DFT results

| Formula | Symmetry | Method | Result |
|---|---|---|---|
| Ba2PdMoTe4 | P21/m | r²SCAN | density 6.05 g/cm³; energy above competing phases 123 meV/atom; cohesive energy 3.97 eV/atom; states at Fermi level 0.17 per eV per atom |
| Y3MnO6 | C2/m | r²SCAN+U | volume 13.4 Å³ per atom |
| ZrTaCo₂ | Pmmn | GGA-PBEsol | formation energy -0.30 eV per atom |
| SrBiCoSbO6 | Ama2 | r²SCAN+U | net magnetic moment 0.00 μB per atom |